DFT results

Q: What does HISS give for Ag2CdI4 (space group I-42m)?
A: The calculated min. direct gap is 3.387 eV.

Task: estimate the GW (G₀W₀@r2SCAN) result for wurtzite AlN (space group P63mc).
Answer: calculated widest band gap in the vicinity of the Fermi level 6.090 eV and calculated highest occupied to lowest unoccupied eigenvalue gap 6.090 eV
Experiment gives AlN (P63mc) a band gap of 6.02 eV (wurtzite, 298 K).

Q: What does PET-MAD-S 1.6 (machine-learned potential) give for Sn3Ge4 (space group C2/m)?
A: The frequency of the lowest Γ-point optical mode (negative values denote imaginary frequencies) is 42.29 1/cm.

Q: What does MACE-MPA-0 (machine-learned potential) give for PbSnGe₆Se₆Te₂ (space group Pm)?
A: The incompressibility is 29 GPa.

Q: What does DFT (PBEsol) give for Al substituting for Si (next to 2 C) in SnSi3CGe3 (space group Pmm2) (8.33% Al)?
A: The electronic density of states near the Fermi level (within about 0.4 eV) is 0.176 states/eV per atom.

Q: What does optPBE-vdW give for AlZn₅Y₆ (space group Cmmm) (remark: doubtful: it includes the strain energy of another functional's geometry)?
A: The formation energy is -0.4 eV per atom.

Task: estimate the DFT (PBEsol) result for CdAl₇Cu₄Co₂Ru₂ (space group I4mm) (pair in the far arrangement).
Answer: electronic density of states near the Fermi level (within about 0.4 eV) 0.343 states/eV per atom

Task: estimate the DFT (r2SCAN) result for Ga₃Pt₄Sr₂As (space group C222) (remark: doubtful: the cells may differ in a second way, such as a distortion that only some of them made, so their differences needn't come from the stated change).
Answer: electronic density of states near the Fermi level (within about 0.4 eV) 0.364 states/eV per atom

Task: estimate the DFT (r2SCAN) result for a Mg substitutional on Ca (Mg_Ca) in Ti₂CaO₄ (space group Cmcm) (1 out of 6).
Answer: electronic density of states near the Fermi level (within about 0.4 eV) 0.417 states/eV per atom

Task: estimate the MVS result for TiAl3-type InPd₃ (space group I4/mmm).
Answer: electronic density of states near the Fermi level (within about 0.4 eV) 0.441 states/eV per atom

Task: estimate the DFT (PBEsol) result for PdTi₄S₈ (110) (space group I4̄m2) (film thickness 9.9 Å).
Answer: WF 5.4 eV

Task: estimate the hybrid DFT (HSE06) result for a neutral Al antisite on the Ni site (Al_Ni) (site 2 of 3) in Al₆Ni₃Co₂Rh (space group Amm2) (calculated in a cell of 24 atoms).
Answer: spin polarization near the Fermi level -3.06 %, M_tot per cell 4.494 μ_B and largest single-site spin moment (m_max) 1.217 μ_B

Task: estimate the DFT (r2SCAN) result for a thin (010)-oriented layer of Pb₂FeLiO₆ (about 8 Å thick, orientation given in the ordered crystal's axes, with tin in place of the outermost lead).
Answer: magnetic moment 0.5 Bohr magnetons per atom

Q: What does r2SCAN+rVV10 give for Pt₂RuO₆ (space group P3̄1m)?
A: The magnetic moment is 0.2 Bohr magnetons per atom.

Q: What does DFT (r2SCAN) give for the (010) surface of Zr6C5O (space group C2/m) (14.8 Å film)?
A: The electronic density of states near the Fermi level (within about 0.2 eV) is 0.341 states/eV per atom.

Q: What does PET-MAD-S 1.6 (machine-learned potential) give for an Ir substitutional on Si (Ir_Si) in B20 nickel monosilicide (space group P2₁3) (1 out of 16)?
A: The energy of substitution is -1.7 eV.

Q: What does hybrid DFT (HSE06) give for a Sc substitutional on La (Sc_La) in orthorhombic lanthanum titanium trioxide (1 out of 8) (remark: doubtful: the cells may differ in a second way, such as a distortion that only some of them made, so their differences needn't come from the stated change)?
A: The electronic density of states near the Fermi level (within about 0.4 eV) is 0.242 states/eV per atom.

Task: estimate the TPSS result for Pt7PdGe3Si5 (space group Pm).
Answer: electronic density of states near the Fermi level (within about 0.4 eV) 0.268 states/eV per atom

Q: What does HSEsol give for CuRh₅ (101) (space group P4/mmm) (film thickness 10.4 Å)?
A: The WF is 4.8 eV.

Q: What does PET-OMat-S (machine-learned potential) give for NiCo₃Se₄S₄ (space group C2/m) (remark: doubtful: it includes the strain energy of another functional's geometry)?
A: The formation energy is -0.3 eV per atom.

Q: What does DFT (r2SCAN) give for a Pd substitutional on Pt (Pd_Pt) in Cu₃Ag₂Pt (space group Cm) (1 out of 9)?
A: The electronic density of states near the Fermi level (within about 0.4 eV) is 0.308 states/eV per atom.

Q: What does DFT (PBEsol) give for AgInTe₂ (silver indium ditelluride) (space group P2₁)?
A: The calculated bandgap energy is 0.0 eV.
In experiments on AgInTe2 (chalcopyrite, I-42d), the band gap is 0.96 eV.

Task: estimate the BEEF-vdW result for an Au substitutional on Cd (Au_Cd) (site 1 of 3) in ordered Cd₀.₆Zn₀.₄S₀.₈Te₀.₂ (space group C2) (1 out of 9) (remark: doubtful: the moment doesn't fit the electron count, so bands are partly filled on this k-mesh).
Answer: M_tot per cell 0.501 μ_B and largest single-site spin moment (m_max) 0.088 μ_B

Task: estimate the DFT (PBEsol) result for a N substitutional on O (N_O) (4-fold site) in BiCuCaBaO₅ (space group P4mm) (1 out of 20) (remark: doubtful).
Answer: energy of substitution 3.9 eV

Task: estimate the DFT (PBEsol) result for an As substitutional on S (As_S) in CuAu-ordered copper indium disulfide (space group P4̄m2) (1 out of 16).
Answer: energy of substitution 1.4 eV

Q: What does optB86b-vdW give for the (001) surface of Sc3BiTe2 (space group Immm) (12.4 Å film)?
A: The electronic density of states near the Fermi level (within about 0.2 eV) is 0.863 states/eV per atom.

Task: estimate the AM05 result for V₅Nb (101̄0) (space group P3̄m1) (film thickness 3.7 Å) (remark: doubtful: it includes the strain energy of another functional's geometry).
Answer: surface energy σ 3.1 J m-2

Q: What does DFT (r2SCAN) give for PtSnTiSe₆ (space group P312) (remark: doubtful: it includes the strain energy of another functional's geometry)?
A: The formation energy is -0.7 eV per atom.

Task: estimate the GAM result for Ru₂BaGe₂ (space group Fddd) (remark: doubtful: it includes the strain energy of another functional's geometry).
Answer: formation energy -0.2 eV per atom

Task: estimate the SevenNet-0 (machine-learned potential) result for Ag₂BaSb₂ (110) (space group P4/nmm) (film thickness 7.2 Å).
Answer: surface energy σ 0.4 J m-2

Task: estimate the DFT (r2SCAN) result for NbTiSi₄ (100) (space group C2/m) (film thickness 6.8 Å).
Answer: calculated bandgap energy 0.0 eV

Task: estimate the DFT-LDA result for ZrV2SnSe8 (space group C2).
Answer: electronic density of states near the Fermi level (within about 0.4 eV) 0.609 states/eV per atom, spin polarization near the Fermi level 37.47 % and largest single-site spin moment (m_max) 0.936 μ_B